When a Cd substitutional on In ($\mathrm{Cd_{In}}$) (site 2 of 2) in In$_2$GaP$_3$ (space group #156) (1 in 8) is calculated with PBEsol (remark: doubtful), the net spin moment of the cell is 0.144 μB and the largest spin moment on one atom is 0.013 μB. When a neutral Cd-site vacancy ($\mathrm{V_{Cd}}$) in CdZnSe$_2$ (space group #26) (32-atom cell) is calculated with RPBE (remark: doubtful: the moment doesn't fit the electron count, so bands are partly filled on this k-mesh), the net spin moment of the cell is 1.25 μB and the largest spin moment on one atom is 0.253 μB. When a Ti substitutional on Y ($\mathrm{Ti_{Y}}$) in YNbO$_4$ (space group #13) (1 in 4) is calculated with TPSS, the net spin moment of the cell is 1 μB and the largest spin moment on one atom is 0.827 μB. When a neutral Sb vacancy (next to 4 In) in In2AlSb2As (space group P3m1) (24-atom cell) is calculated with PBE+D3(BJ) (remark: doubtful: the moment doesn't fit the electron count, so bands are partly filled on this k-mesh), the net spin moment of the cell is 0.653 μB and the largest spin moment on one atom is 0.133 μB. When a Ga substitutional on Si ($\mathrm{Ga_{Si}}$) (site 2 of 4) in SnSi$_4$C$_5$ (space group #160) (1 in 12) is calculated with PBEsol (remark: doubtful), the net spin moment of the cell is 0.003 μB and the largest spin moment on one atom is 0.000 μB. We ran HSE03 on a C substitutional on N ($\mathrm{C_{N}}$) (next to 1 Al and 4 Sc) in ScAl$_2$N$_3$ (space group #164) (1 in 18) (remark: doubtful) and found that its net spin moment of the cell is 1 μB. We ran PBE+D2 on a N substitutional on O ($\mathrm{N_{O}}$) in portlandite (CaH$_2$O$_2$) (1 in 12) and found that its net spin moment of the cell is 1 μB and its largest spin moment on one atom is 0.228 μB. When a neutral Zr vacancy (site 1 of 2) in HfZr3O8 (space group Pmm2) (24-atom cell) is calculated with PBE, the net spin moment of the cell is 3.999 μB and the largest spin moment on one atom is 0.581 μB. When a N substitutional on O ($\mathrm{N_{O}}$) (site 4 of 4) in CdZn$_3$O$_4$ (space group #160) (25% N) is calculated with PBE+D3 (remark: doubtful), the net spin moment of the cell is 0.134 μB and the largest spin moment on one atom is 0.055 μB. When a neutral H interstitial ($\mathrm{H_{i}}$) in WZ AlAs (36-atom cell) is calculated with LDA (remark: doubtful), the net spin moment of the cell is 0.226 μB and the largest spin moment on one atom is 0.017 μB. When an As substitutional on S ($\mathrm{As_{S}}$) (site 1 of 3) in Zr$_2$S$_3$Se (space group #156) (8.33% As) is calculated with LDA (remark: doubtful), the net spin moment of the cell is 0.147 μB and the largest spin moment on one atom is 0.042 μB. When an Al substitutional on Zn ($\mathrm{Al_{Zn}}$) in ZnSb$_2$O$_4$ (space group #135) (1 in 4) is calculated with HSE06 (remark: doubtful), the net spin moment of the cell is 0.000 μB and the largest spin moment on one atom is 0.000 μB. When a neutral N-site vacancy ($\mathrm{V_{N}}$) (next to 1 Al and 3 Ga) in GaAl$_2$N$_3$ (space group #156) (24-atom cell) is calculated with rSCAN (remark: doubtful), the net spin moment of the cell is 0.124 μB and the largest spin moment on one atom is 0.014 μB. We ran AM05 on Co substituting for Pt (4-fold site) in LiPt2S3 (space group R-3m) (12.5% Co) and found that its net spin moment of the cell is 1 μB and its largest spin moment on one atom is 0.938 μB. We ran r²SCAN on a neutral Na-site vacancy ($\mathrm{V_{Na}}$) in orthorhombic NaBF$_4$ (36-atom cell) and found that its net spin moment of the cell is 1 μB and its largest spin moment on one atom is 0.109 μB. When a Cu substitutional on Zn ($\mathrm{Cu_{Zn}}$) (site 1 of 3) in MgCd$_3$Zn$_4$O$_8$ (space group #8) (25% Cu) is calculated with PW91, the net spin moment of the cell is 1 μB and the largest spin moment on one atom is 0.557 μB.